DFT results

When Ti6TaSiC4 in No. 187 is calculated with HSE12s, the mean atomic volume is 12 A^3/atom. We ran PET-OMat-S (machine-learned potential) on Sr2MnZnO2Te2 in No. 8 and found that its mean atomic volume is 25 A^3/atom. When Ba2Cu2HfSe3S2 in No. 12 is calculated with MACE-MPA-0 (machine-learned potential), the mean atomic volume is 25 A^3/atom. We ran r2SCAN on Ta3TiC4 in No. 47 and found that its mean atomic volume is 11 A^3/atom.